Calculated properties

Formula  Symmetry  Case  Method  Remark  Result
Ag4In  Pnma  -  r²SCAN  -  bulk modulus 92 GPa
MnSc3O6  R-3  neutral V_{O} defect  r²SCAN  -  change of the net moment by a vacancy 2 μB
CrZn15Ge16P32  I-4  -  r²SCAN  the magnetic order is undecided  largest atomic moment 3.12 μB; magnetisation 0.04 T
Rh2AuSn4  R-3m  pair: Au Rh  PET-MAD, in a cluster expansion on structures that the potential relaxed and DFT didn't  or higher  temperature of full disorder by a learned potential's cluster expansion 4000 K